Simulation summary

Task: estimate the DFT-r2SCAN result for Ti₈W₂Os₇Si₂ (I4/mmm, No. 139).
Answer: net magnetic moment μ 0.00 μ_B/atom

Q: What does r²SCAN+U give for Mg₅VO₆ (C2/m, No. 12)?
A: The calculated direct band gap is 2.65 eV.